Within transition-state theory on ωB97M-V//r2SCAN+rVV10, the etch step (*Ge)3Ge(NH2) + HF(g) → (*Ge)2GeF(NH2) + *GeH (HF breaking the Ge-Ge back bond) on Ge(111), with one H on each top Ge atom (1.25 nm² cell) (remark: r2SCAN+rVV10 missed its lab check on barriers; a higher saddle may lie on the way; a lower path may exist) is found to have a log10 of the rate of crossing the barrier in s⁻¹ (from the gas at 1 Torr, per free site, 25 °C) of -27.5, a log10 of the rate of crossing the barrier in s⁻¹ (from the gas at 1 Torr, per free site, 250 °C) of -14.5, a log10 of the rate of crossing the barrier in s⁻¹ (from the gas at 1 Torr, per free site, 600 °C) of -7.4, a log10 of the rate constant of crossing the barrier in s⁻¹ (from the adsorbed state, 25 °C) of -26.7, a log10 of the rate constant of crossing the barrier in s⁻¹ (from the adsorbed state, 250 °C) of -9.7 and a log10 of the rate constant of crossing the barrier in s⁻¹ (from the adsorbed state, 600 °C) of -0.6. Within transition-state theory on HSE06-D3(BJ)//r2SCAN+rVV10, the reaction O-W(NtBu)2(NMe2)* + NH3 → O-W(NtBu)2(NH2)* + HNMe2 (co-reactant's ligand exchange; following O-H* + W(NtBu)2(NMe2)2 → O-W(NtBu)2(NMe2)* + HNMe2; the grafted W is bonded to one O of the surface) on hydroxylated α-cristobalite SiO2(101) (single silanols, 4.9 OH/nm²) (1.63 nm² supercell) (remark: r2SCAN+rVV10 missed its lab check on barriers; a higher saddle may lie on the way; the products lie above the transition state) is found to have a log10 of the rate of crossing the barrier in s⁻¹ (from the gas at 1 Torr, per free site, 100 °C) of -3.3, a log10 of the rate of crossing the barrier in s⁻¹ (from the gas at 1 Torr, per free site, 200 °C) of -2.4, a log10 of the rate of crossing the barrier in s⁻¹ (from the gas at 1 Torr, per free site, 300 °C) of -1.8, a log10 of the rate of crossing the barrier in s⁻¹ (from the gas at 1 Torr, per free site, 400 °C) of -1.4, a log10 of the rate constant of crossing the barrier in s⁻¹ (from the adsorbed state, 100 °C) of -1.5 and a log10 of the rate constant of crossing the barrier in s⁻¹ (from the adsorbed state, 200 °C) of 1.1.